Simulation summary

rev-vdW-DF2 run on atomic F on the Si-terminated C49-TiSi2(021) surface, axes a < c < b, 1.2 F atoms/nm², most stable site (remark: the real surface would probably be partly covered by its own adatoms) finished: vertical position of F above the clean surface's outermost atoms = 0.72 angstrom, F–Si NN distance = 1.73 angstrom, Bader charge on F = -0.86 e